Simulation summary

aqueous oxidation of the Si-Si bond of SiH-Si across the dimer of a nine-atom cage cut from Si(100) and capped with H (a cluster model of silicon) by peracetic acid, 3 additional explicit water molecules, 1 M etchant, single-step oxidation / r2SCAN-D4/SMD//B3LYP-D4 (remark: this method missed its lab check) / Gibbs free energy barrier at 25 °C (largest rise from the reactants or any preceding minimum) 72.2 kJ mol⁻¹ / lg(k/s⁻¹) per bond from Eyring theory at 25 °C and c(etchant) = 1 mol/L 0.1
otherwise clean Si(001)-2×1, calculated in a cell of four dimers, reaction H* + H* → H2(g) (recombinative desorption) at neighbouring atoms of two dimers in one row (Si-H and Si-H), 1.18 nm² surface cell / r2SCAN+rVV10 (remark: a bare dimer is flat rather than buckled in some state; an unconfirmed saddle) / zero-point energy difference between transition state and initial state -0.10 eV